Pt<sub>2</sub>STe, free-standing 2D crystal, two layers, parallel, S over Te / PBE+D3(BJ) (remark: doubtful) / vertical height h between the lowest and highest atoms: 10.80 Å / vertical separation of the two layer centers: 6.903 Å